Computed values

Task: estimate the RPBE//r2SCAN+rVV10 result for the etch step (*Ge)2GeF2 + F2(g) → (*Ge)GeF3 + *GeF (F2 breaking the Ge-Ge back bond; once the site has reacted with 1 F2) on Si0.5Ge0.5(100)-(2×1) surface, each dimer atom capped by one F (1.22 nm² supercell) (remark: not checked against measurements; one random arrangement of the alloy).
Answer: adsorption energy of the unreacted molecule (negative = exothermic) 0.24 eV, energy of the product relative to the separated reactants -5.03 eV and lowest reaction energy found among the sites, separated reactants to product -5.20 eV

Q: What does HSE06-D3(BJ)//r2SCAN+rVV10 give for the reaction O-H* + BCl3 → O-BCl2* + HCl (first ligand exchange) on amorphous SiO2 with 4.1 OH groups per square nanometer (1.45 nm² supercell) (remark: not checked against measurements; one patch of a glass that a learned potential made)?
A: The precursor-state adsorption energy before reaction (negative = bound) is -0.87 eV, the overall reaction energy, from separated reactants to separated products is -0.47 eV, the E_rxn at the most stable site found (separated products vs. separated reactants) is -0.72 eV, the product-complex energy relative to the separated reactants (products adsorbed, not yet desorbed) is -0.83 eV and the desorption energy of the gaseous product is 0.35 eV.

Task: estimate the HSE06-D3(BJ)//r2SCAN+rVV10 result for the reaction SiCl2(g) + H* → SiHCl2* (insertion in a surface bond) at a surface Si atom on H-covered Si(001)-2×1 (2.36 nm² cell) (remark: not checked against measurements).
Answer: precursor-state adsorption energy before reaction (negative = bound) -0.94 eV and E(product) − E(separated reactants) -2.18 eV

Task: estimate the r2SCAN+rVV10 result for the reaction Al(CH3)3(g) + H* → Al(CH3)2* + CH4(g) (exchange with a surface group; the molecule's C atom bonds to the surface group's H atom, and the rest of the molecule stays on the surface) at a surface P atom on H-capped In0.5Ga0.5P(001)-2×2 (one H per dimer, 1.28 nm² cell) (remark: not checked against measurements; one random arrangement of the alloy).
Answer: precursor-state adsorption energy before reaction (negative = bound) -1.15 eV, overall reaction energy, from separated reactants to separated products -0.94 eV, product-complex energy relative to the separated reactants (products adsorbed, not yet desorbed) -1.21 eV and desorption energy of the gaseous product 0.27 eV

Q: What does HSE06-D3(BJ)//r2SCAN+rVV10 with a CCSD(T) cluster correction give for the reaction H(g) + Cl* → HCl(g) (abstraction by a radical) at a surface Ge atom on Cl-covered Ge(111) (1.25 nm² cell) (remark: not checked against measurements)?
A: The precursor-state adsorption energy before reaction (negative = bound) is -0.02 eV, the overall reaction energy, from separated reactants to separated products is -0.94 eV, the product-complex energy relative to the separated reactants (products adsorbed, not yet desorbed) is -1.10 eV and the desorption energy of the gaseous product is 0.16 eV.